Simulation summary

Crystal & Symmetry & Case & Method & Remark & Result \\
\hline
indium gallium zinc oxide & P2/m, no. 10 & vacancy-nitrogen pair (V$_{\mathrm{O}}$–N$_{\mathrm{O}}$), net charge +1, row-wise ordering of Ga and Zn, O lattice site surrounded by 2 Ga (d = 1.88–2.15 Å) and 2 Zn (d = 1.97 Å) & r²SCAN & - & average net Bader charge of 2 gallium atoms at a distance of 1.7 Å from the defect centre 1.77 e; average net Bader charge of 2 oxygen atoms at a distance of 2.6 Å from the defect centre -1.29 e; Bader charge of one O atom 2.8 Å from the defect center -1.31 e; Bader charge of one O atom 2.9 Å from the defect center -1.31 e; average net Bader charge of 2 zinc atoms at a distance of 2.9 Å from the defect centre 1.28 e; average net Bader charge of 2 zinc atoms at a distance of 3.0 Å from the defect centre 1.27 e \\
beta-Ga2O3 & C2/m & interstitial O next to interstitial O, charge -2, atom: Ga with 5 O at 1.86 to 1.97 Å, 1.9 Å from the defect & r²SCAN & - & ground-state Bader charge of Ga 1.95 e; Bader charge difference Δq of Ga (defective minus pristine crystal) 0.04 e \\
an extra Ga atom in amorphous SiO2 & - & charge 0, mean over cells' lowest sites & r²SCAN & a learned potential made the glass & Bader charge of Ga 0.46 e; total magnetic moment 1 Bohr magnetons \\
wurtzite GaN & P63mc & P on N's site next to interstitial H, charge +1 & r²SCAN & - & Bader charge of one Ga atom 3.2 Å from the defect center 1.46 e; average net Bader charge of 2 gallium atoms at a distance of 3.5 Å from the defect centre 1.63 e; Bader charge of one N atom 3.8 Å from the defect center -1.63 e; average net Bader charge of 2 nitrogen atoms at a distance of 4.0 Å from the defect centre -1.60 e \\